DFT results

## the gas-phase reaction Te(NHMe)2 → TeH(NHMe) + HN=CH2
PBE0-D3(BJ) results
modulus of the imaginary harmonic frequency of the transition structure: 721 1/cm
length of the C-H bond being cleaved at the first-order saddle point: 1.376 Å
length of the Te-N bond being cleaved at the first-order saddle point: 2.571 Å
transition-state Te-H bond length (bond being formed): 1.921 Å

## gas-phase reaction PH2(tBu) + NH3 → PH(tBu)(NH2) + H2
PBE0-D3(BJ) results
modulus of the imaginary harmonic frequency of the transition structure: 1110 1/cm
length of the N-H bond being cleaved at the first-order saddle point: 1.135 Å
length of the P-H bond being cleaved at the first-order saddle point: 1.961 Å
d‡(H···H), forming bond: 1.267 Å
transition-state P-N bond length (bond being formed): 1.860 Å

## the gas-phase reaction ZnCl(StBu) → ZnCl(SH) + Me2C=CH2
PBE0-D3(BJ) results
modulus of the imaginary harmonic frequency of the transition structure: 946 1/cm
length of the C-H bond being cleaved at the first-order saddle point: 1.195 Å
length of the S-C bond being cleaved at the first-order saddle point: 2.902 Å
transition-state S-H bond length (bond being formed): 1.987 Å

## gas-phase reaction Te(OEt)2 + NH3 → Te(NH2)(OEt) + EtOH
PBE0-D3(BJ) results
modulus of the imaginary harmonic frequency of the transition structure: 207 1/cm
length of the N-H bond being cleaved at the first-order saddle point: 1.494 Å
length of the Te-O bond being cleaved at the first-order saddle point: 2.227 Å
transition-state O-H bond length (bond being formed): 1.057 Å
transition-state Te-N bond length (bond being formed): 2.216 Å

## gas-phase reaction RhF3 + NH3 → RhF2(NH2) + HF
ωB97M-V results
modulus of the imaginary harmonic frequency of the transition structure: 379 1/cm
length of the N-H bond being cleaved at the first-order saddle point: 1.402 Å
length of the Rh-F bond being cleaved at the first-order saddle point: 2.264 Å
transition-state F-H bond length (bond being formed): 1.068 Å
transition-state Rh-N bond length (bond being formed): 1.962 Å

## the gas-phase reaction Ru(iPr-amd)2(CO)2 + H2 → RuH(iPr-amd)(CO)2 + HiPr-amd, iPr-amd: N,N'-diisopropylacetamidinato
PBE0-D3(BJ) results
modulus of the imaginary harmonic frequency of the transition structure: 410 1/cm
d‡(H···H), breaking bond: 0.782 Å
length of the Ru-N bond being cleaved at the first-order saddle point: 2.781 Å
transition-state N-H bond length (bond being formed): 1.929 Å
transition-state Ru-H bond length (bond being formed): 2.215 Å

## gas-phase reaction SnH3(NiPr2) → SnH3(NHiPr) + propene
PBE0-D3(BJ) results
modulus of the imaginary harmonic frequency of the transition structure: 1086 1/cm
length of the C-H bond being cleaved at the first-order saddle point: 1.687 Å
length of the N-C bond being cleaved at the first-order saddle point: 1.586 Å
transition-state N-H bond length (bond being formed): 1.147 Å

## gas-phase reaction Co(acac)3 + H2 → CoH(acac)2 + Hacac, acac: acetylacetonato
PBE0-D3(BJ) results
modulus of the imaginary harmonic frequency of the transition structure: 303 1/cm
d‡(H···H), breaking bond: 0.758 Å
length of the Co-O bond being cleaved at the first-order saddle point: 3.069 Å
transition-state O-H bond length (bond being formed): 1.941 Å
transition-state Co-H bond length (bond being formed): 2.297 Å

## gas-phase reaction Nb(NMe2)5 + HF → NbF(NMe2)4 + HNMe2
PBE0-D3(BJ) results
modulus of the imaginary harmonic frequency of the transition structure: 234 1/cm
length of the F-H bond being cleaved at the first-order saddle point: 1.119 Å
length of the Nb-N bond being cleaved at the first-order saddle point: 2.245 Å
transition-state N-H bond length (bond being formed): 1.301 Å
transition-state Nb-F bond length (bond being formed): 2.980 Å

## gas-phase reaction HfI4 + H2S → HfI3(SH) + HI
PBE0-D3(BJ) results
modulus of the imaginary harmonic frequency of the transition structure: 107 1/cm
length of the S-H bond being cleaved at the first-order saddle point: 1.898 Å
length of the Hf-I bond being cleaved at the first-order saddle point: 3.304 Å
transition-state I-H bond length (bond being formed): 1.741 Å
transition-state Hf-S bond length (bond being formed): 2.502 Å

## gas-phase reaction Si(OMe)4 + HF → SiF(OMe)3 + MeOH
PBE0-D3(BJ) results
modulus of the imaginary harmonic frequency of the transition structure: 470 1/cm
length of the F-H bond being cleaved at the first-order saddle point: 1.265 Å
length of the Si-O bond being cleaved at the first-order saddle point: 1.771 Å
transition-state O-H bond length (bond being formed): 1.091 Å
transition-state Si-F bond length (bond being formed): 2.060 Å

## gas-phase reaction In(OiPr) → InH + Me2CO
ωB97M-V results
modulus of the imaginary harmonic frequency of the transition structure: 392 1/cm
length of the C-H bond being cleaved at the first-order saddle point: 1.989 Å
length of the In-O bond being cleaved at the first-order saddle point: 2.357 Å
transition-state In-H bond length (bond being formed): 1.916 Å